DFT (PBEsol) predicts that the (11-20) surface of CdSnSb2 (P3m1, trigonal) (slab thickness = 6.9 Å) has an average nearest-neighbour interatomic distance of 2.788 Å, a slab thickness between the outermost nuclei of 5.236 Å and a min. internuclear distance of 2.745 Å.

DFT-LDA predicts that the (110) surface of CeTe (Pm-3m) (5.3 Å film) has an average nearest-neighbour interatomic distance of 3.203 Å, a slab thickness between the outermost nuclei of 2.919 Å and a min. internuclear distance of 3.203 Å.

DFT (PBE) gives a slab model of the (001) surface of indium (approximately 12 Å thick, with Fe on the outermost In sites) an average nearest-neighbour interatomic distance of 2.577 Å, a thickness excluding van der Waals radii of 7.080 Å and a substituent–host nearest-neighbor distance in the film of 2.573 Å.

DFT (PBEsol) gives the (11-20) surface of ZrBeSi (P63/mmc) (7.4 Å film) an average nearest-neighbour interatomic distance of 2.355 Å, a slab thickness between the outermost nuclei of 5.788 Å and a min. internuclear distance of 2.142 Å.

DFT (PBEsol) predicts that the (100) surface of ordered Sn0.5Si0.5O2 (P-42_1m, tetragonal) (slab thickness = 4.5 Å) has an average nearest-neighbour interatomic distance of 1.695 Å, a slab thickness between the outermost nuclei of 4.030 Å and a min. internuclear distance of 1.634 Å.

DFT (r2SCAN) predicts that the (010) surface of Sr3P4 (Fdd2, orthorhombic) (slab thickness = 12.9 Å) has an average nearest-neighbour interatomic distance of 2.582 Å, a slab thickness between the outermost nuclei of 11.43 Å and a min. internuclear distance of 2.219 Å.

DFT (PBEsol) predicts that the (110) surface of chalcopyrite silver gallium telluride (slab thickness = 8.9 Å) has an average nearest-neighbour interatomic distance of 2.621 Å, a slab thickness between the outermost nuclei of 7.753 Å and a min. internuclear distance of 2.522 Å.

DFT (PBEsol) gives a sheet of Hf2ZrSeS5 an average nearest-neighbour interatomic distance of 2.547 Å, a thickness excluding van der Waals radii of 3.067 Å, a lattice parameter a of 6.280 Å, a b of 10.88 Å, an average distance from Hf to its 6 nearest neighbors of 2.554 Å and an average distance from Zr to its 6 nearest neighbors of 2.570 Å.

DFT (PBE) predicts that the (010) surface of ordered W0.5Mo0.5GeSi (Amm2, orthorhombic) (slab thickness = 9.3 Å) has an average nearest-neighbour interatomic distance of 2.557 Å, a slab thickness between the outermost nuclei of 7.444 Å and a min. internuclear distance of 2.531 Å.

DFT (PBE) gives the (010) surface of AgAlSSe (Cc, monoclinic) (slab thickness = 8.3 Å) an average nearest-neighbour interatomic distance of 2.369 Å, a slab thickness between the outermost nuclei of 7.413 Å and a min. internuclear distance of 2.258 Å.

DFT-LDA predicts that the (100) surface of TaAs (I41md) (3.4 Å film) has an average nearest-neighbour interatomic distance of 2.496 Å, a slab thickness between the outermost nuclei of 4.867 Å and a min. internuclear distance of 2.456 Å.

DFT (PBE) gives the (001) surface of ordered MnSi0.5Ge0.5 (P2_1, monoclinic) (slab thickness = 13.8 Å) an average nearest-neighbour interatomic distance of 2.343 Å, a slab thickness between the outermost nuclei of 13.19 Å and a min. internuclear distance of 2.280 Å.

r²SCAN+D3(BJ) predicts that an atomically thin sheet of ordered W0.5Mo0.5STe (Cm, monoclinic) (number of layers: 3) has an average nearest-neighbour interatomic distance of 2.502 Å, a thickness excluding van der Waals radii of 17.47 Å and an average spacing between adjacent layers of 6.897 Å.

rev-vdW-DF2 gives an atomically thin sheet of CoO8I2 (R-3, rhombohedral) (number of layers: 2) an average nearest-neighbour interatomic distance of 1.828 Å, a thickness excluding van der Waals radii of 13.44 Å and an average spacing between adjacent layers of 6.966 Å.

DFT (PBEsol) predicts that the (0001) surface of C40 molybdenum disilicide (slab thickness = 8.8 Å) has an average nearest-neighbour interatomic distance of 2.485 Å, a slab thickness between the outermost nuclei of 6.633 Å and a min. internuclear distance of 2.436 Å.

DFT (PBE) predicts that a slab model of the (110) surface of aluminum arsenide (approximately 12 Å thick, with Sb on the outermost As sites) has an average nearest-neighbour interatomic distance of 2.489 Å, a thickness excluding van der Waals radii of 11.16 Å and a substituent–host nearest-neighbor distance in the film of 2.602 Å.